Computed values

r2SCAN on HSE06 geometries predicts that P replacing C adjacent to Cl replacing C in 4H-silicon carbide (4H polytype, charge -1, spin 1/2, on the hexagonal site of C and the quasi-cubic site of C, about C1 symmetry, nucleus: C with 4 Si at 1.86 to 1.89 Å, 4.42 Å from the atom with the most spin) (remark: probably depends on the cell's size; in a test radical the isotropic part was over 25% off the all-electron value) has an isotropic HFCC for ¹³C of 23.3 MHz and a b(¹³C) (where A∥ = a + 2b) of 0.81 MHz.